{"compound": "amorphous gallium-zinc oxide (1:2 Ga:Zn)", "system": "O atom (bonded to 1 Ga and 2 Zn; 2.84 Å from the defect) at an O vacancy holding one H (charge +1; as H on metal; the missing O was bonded to 2 Ga and 1 Zn; nearest metals Ga at 1.8 Å, Zn at 1.9 Å, Zn at 2.5 Å, Ga at 3.2 Å and Zn at 3.6 Å)", "method": "HSE06 on r²SCAN geometries", "remark": "such values missed their lab check; a learned potential made the glass; includes a lasting rearrangement of the glass", "¹⁷O NMR quadrupolar coupling parameter C_Q [MHz]": 5.60}
{"compound": "Cl at the coincidence interface of Mo(110) with Ti(0001)", "system": "one solute atom per 1.05 nm², matched at 15:14 surface cells, rotated by 0.4°, Ti strained by 1.4% and -0.6%", "method": "RPBE", "remark": "the same calculation in r2SCAN missed its lab check; an idealized interface, with no sites tried inside the Ti; the partner has distorted; a lower, rearranged form isn't counted; the host has moments that may be an artifact", "Rice-Wang change in work of separation per solute atom, solute on the Ti fracture surface (negative if embrittling) [eV]": -5.07}